Computed values

## Cs2V4O9 (space group P42/m)
r²SCAN+U results
elastic constant C16: 6.6 GPa

## La3Bi2Se (space group P-3m1)
r²SCAN+rVV10 results
ρ × λ (worst axis): 55.4 ×10⁻¹⁶ Ω m²

## W3NiP4 (space group Pm)
r2SCAN results
plasma energy: 2.50 eV
RMS Fermi velocity: 2.35 ×10⁵ m/s
ρ0λ product: 20.2 ×10⁻¹⁶ Ω m²
ħω_p,min: 2.07 eV
largest principal plasma frequency: 2.95 eV
resistivity scaling figure of merit ρλ for the best axis: 15.1 ×10⁻¹⁶ Ω m²

## CaCoZn11 (space group C2/m)
r2SCAN results
E_form: -0.14 eV atom⁻¹

## SrY2Mg9 (space group R-3m)
r2SCAN results
distance between nearest magnesium atoms: 3.00 angstrom
shortest Y–Mg bond length: 3.46 angstrom
shortest Sr–Mg bond length: 3.55 angstrom

## TiPt3Zn2 (space group P-3m1)
r2SCAN results
ρ × λ (worst axis): 15.8 ×10⁻¹⁶ Ω m²

## La2Sc2CSb2 (space group I4/mmm)
r2SCAN results
⟨q_Bader⟩(La): 1.40 e
⟨q_Bader⟩(Sc): 1.58 e
⟨q_Bader⟩(C): -2.16 e
⟨q_Bader⟩(Sb): -1.91 e

## CuRhS2 (space group R-3m)
r2SCAN results
elastic constant C11: 148 GPa
elastic constant C12: 59.8 GPa
elastic constant C13: 85.4 GPa
elastic constant C33: 296 GPa
elastic constant C44: 11.0 GPa
elastic constant C14: -1.2 GPa

## C14H8Fe2N2O8Se2 (space group P21)
r²SCAN+rVV10 results
E_form: -0.32 eV atom⁻¹

## Ba2Sr3Sb4 (space group P21/c)
r²SCAN+rVV10 results
electron band mass: 0.86 m_e

## Ba3Pd3Pt (space group C2/m)
r2SCAN results
electron occupation of the 5p subshell per barium atom: 6.0
DOS-weighted average of E − EF over occupied Ba 5p states: -13.71 eV
electron occupation of the 4d subshell per palladium atom: 9.6
DOS-weighted average of E − EF over occupied Pd 4d states: -2.46 eV
electron occupation of the 5d subshell per platinum atom: 9.4
DOS-weighted average of E − EF over occupied Pt 5d states: -2.51 eV

## C12H15ClO3 (space group P-1)
r²SCAN+rVV10 results
incompressibility: 14 GPa

## RbTl2NbBr8 (space group P2/m)
r²SCAN+rVV10 results
calculated Eg^dir (with SOC): 0.75 eV

## CoPdPt2O6 (space group Cmmm)
r²SCAN+U results
electron occupation of the 2p subshell per oxygen atom: 4.9
occupied O 2p band center relative to the valence band maximum: -4.82 eV

## Ag4SbTe2 (space group C2)
r²SCAN+rVV10 results
mean atomic volume: 24.2 Å³/atom

## Ca2SnSe4 (space group Pnma)
r²SCAN+rVV10 results
∂Eg/∂p: -30.4 meV/GPa
calculated volumetric deformation potential of the energy gap: 1.12 eV
calculated dE_g^dir/d ln V: 0.27 eV
inverse volume compressibility: 36.7 GPa

## BaLaGa (space group P4/nmm)
r2SCAN results
remark: metallic, and in good metals electrons carry most of the heat
B/G ratio: 1.89
longitudinal sound velocity: 2.87 km s⁻¹
S-wave velocity VS: 1.60 km s⁻¹
mean sound speed: 1.78 km s⁻¹
TD: 160 K
minimum phonon thermal conductivity: 0.31 W m⁻¹ K⁻¹

## ScZrTe4 (space group P2/m)
r²SCAN+rVV10 results
DOS-weighted average of E − EF over occupied Te 5p states: -1.97 eV

## FePO4·H2O (space group C2/c)
HSE06 results
size of the largest magnetic moment inside any iron atomic sphere: 4.03 Bohr magnetons

## Nb2Ru3Zn2 (space group C2/m)
r2SCAN results
⟨V_Bader⟩(Nb): 13.1 Å3
⟨V_Bader⟩(Ru): 17.9 Å3
⟨V_Bader⟩(Zn): 13.2 Å3

## CaZnF4 (space group Cmc21)
r2SCAN results
effective mass of holes in the a direction: 1.2 m_e
c-axis hole effective mass: 13 m_e

## Ba4YPt3O12 (space group C2/m)
r2SCAN results
logarithmic volume derivative of the magnetic moment: 0.35
inverse volume compressibility: 108 GPa

## CaScNi2Al4 (space group Amm2)
r2SCAN results
E_form: -0.56 eV atom⁻¹

## PbMnSn2Cl8 (space group P-1)
r²SCAN+U+rVV10 results
hole effective mass mh* at 12° to the [1−10] axis: 1.3 m_e
mh* along [110]: 1.6 m_e
m* of holes at 10° from the normal to (001): 4.4 m_e